Calculated properties

| formula | space group | system | theory | remark | result |
|---|---|---|---|---|---|
| Ga5Ni3La2 | Ibam | - | DFT (r2SCAN) | - | La-5d N(E_F) per eV per La atom 0.56; La-4f N(E_F) per eV per La atom 0.072; Ni-3d N(E_F) per eV per Ni atom 0.50; Ga-4s N(E_F) per eV per Ga atom 0.032; Ga-4p N(E_F) per eV per Ga atom 0.31 |
| pyrochlore neodymium ruthenate | - | Mössbauer signal from 99Ru nuclei | DFT (r2SCAN) | - | Ru isomer shift relative to Ru metal -0.31 mm/s; signed quadrupole coupling constant (QCC) of Ru -1.35 mm/s; EFG V_zz (Ru) -17.4 ×10²¹ V/m²; quadrupole asymmetry parameter for ruthenium 0.04 |
| Ga2Pt4La3 | C2/m | - | DFT (r2SCAN) | - | L* value 75; CIELAB a* 3; CIELAB yellow-blue coordinate b* 5; metric chroma C*_ab 6 |
| Al4CuRh2 | P4/mmm | - | DFT (r2SCAN) | - | imaginary part of the interband dielectric function at 3 eV 8.6; imaginary part of the interband dielectric function at 5 eV 6.6 |
| MgNdCsTe3 | Cmcm | - | hybrid DFT (HSE06) | 4f levels left out | calculated smallest direct band-gap energy E_g,dir 2.41 eV; calculated fundamental gap including spin–orbit effects 2.04 eV; calculated E_g^dir (with SOC) 2.17 eV |
| BaLaO2Cl | P4mm | - | r2SCAN+rVV10 | - | energy spacing of the two uppermost valence bands 0.01 eV |
| FeSrGe2 | P21/m | - | DFT (r2SCAN) | - | 3d orbital population per Fe atom (occupied states) 6.7; centroid of the occupied Fe 3d PDOS (E_F = 0) -2.73 eV; 4s orbital population per Ge atom (occupied states) 1.6; centroid of the occupied Ge 4s PDOS (E_F = 0) -8.64 eV; 4p orbital population per Ge atom (occupied states) 3.3; centroid of the occupied Ge 4p PDOS (E_F = 0) -2.70 eV |
| MnCuAuZn | F-43m | - | DFT (r2SCAN) | - | D(E_F) with spin-orbit interaction 0.35 per eV per atom |
| PtAgSb6 | C2/m | 121Sb Mössbauer spectrum | r2SCAN+rVV10 | - | average isomer shift relative to InSb -1.75 mm/s |
| BiCu3 | P-3m1 | - | hybrid DFT (HSE06) | - | calculated band gap 0.00 eV |
| FePS | P21/c | - | DFT (r2SCAN) | - | C44 140 GPa; C55 124 GPa; C66 152 GPa; C15 18.0 GPa; C25 -16.2 GPa; C35 -35.0 GPa |
| Ruddlesden-Popper Fe3Sr4O10 | - | - | r2SCAN+U | - | L* value 52; CIELAB a* 3; CIELAB yellow-blue coordinate b* -14; metric chroma C*_ab 14 |
| FeOF (iron(III) oxyfluoride) | Pmc21 | - | r2SCAN+U | - | net magnetization 0.00 Bohr magnetons per atom |
| Pt3B | P2221 | - | DFT (r2SCAN) | metallic, and in good metals electrons carry most of the heat | Pugh's ductility index (B/G) 3.91; v_l 4.31 km s⁻¹; transverse sound velocity 1.88 km s⁻¹; average sound speed v_avg 2.12 km s⁻¹; Debye temp. 264 K; minimum lattice thermal conductivity 0.78 W/m-K |
| GaRuHf | P-62m | - | DFT (r2SCAN) | - | Ru quadrupolar coupling magnitude 84.0 MHz; highest ν_NQR(Ru) 25.2 MHz |
| C17H12N2O | P-1 | - | r2SCAN+rVV10 | - | ΔH_f 0.04 eV atom⁻¹ |
| Fe2LaSr2O7 | I4/mmm | - | hybrid DFT (HSE06) | - | size of the largest magnetic moment inside any iron atomic sphere 3.77 μB; size of the largest magnetic moment inside any oxygen atomic sphere 0.15 μB |
| Y2MnAl3 | R-3m | - | DFT (r2SCAN) | - | mean Y Bader volume 17.1 Å³; mean Mn Bader volume 20.9 Å³; mean Al Bader volume 21.9 Å³ |
| Sr3Pd2Zn4 | C2/m | - | DFT (r2SCAN) | - | ⟨q_Bader⟩(Sr) 1.37 e; ⟨q_Bader⟩(Pd) -1.21 e; ⟨q_Bader⟩(Zn) -0.42 e |
| Zn2Au3Y2 | Cmcm | - | DFT (r2SCAN) | - | ⟨q_Bader⟩(Y) 1.81 e; ⟨q_Bader⟩(Au) -1.33 e; ⟨q_Bader⟩(Zn) 0.18 e |
| PbZr(PO4)2 | C2/m | - | DFT (r2SCAN) | - | hole eff. mass (11° from [10−1]) 1.8 m0; hole effective mass along b 3.3 m0; hole eff. mass (5° from [101]) 5.0 m0 |
| NaCa6TiSi4O18 | P-1 | - | DFT (r2SCAN) | - | width of the fully spin-polarized energy window below the VBM 0.01 eV; opposite-spin conduction band edge above the CBM 3.07 eV |
| Ga3Au2Mg8 | Cmmm | - | DFT (r2SCAN) | - | imaginary part of the interband dielectric function at 3 eV 11; imaginary part of the interband dielectric function at 5 eV 2.4 |
| Y6Ge3Se2S | C2/m | - | DFT (r2SCAN) | - | L* value 65; CIELAB a* 3; CIELAB yellow-blue coordinate b* 1; metric chroma C*_ab 3 |